Calculated properties

CsBa2O6I (space group R3) by SevenNet-0 (machine-learned potential) => bulk modulus B<sub>0</sub> 46 GPa
ZrSn<sub>2</sub> (space group I4/mcm, No. 140) by PET-MAD-S 1.6 (machine-learned potential) (remark: doubtful) => bulk modulus B<sub>0</sub> 82 GPa